| Crystal | Symmetry | Case | Method | Remark | Surface energy per unit area [J/m²] |
|---|---|---|---|---|---|
| In2Al2PAs3(010) surface | Cm | 4.1 Å thick film | PBEsol+D3 | doubtful: it includes the strain energy of another functional's geometry | 0.73 |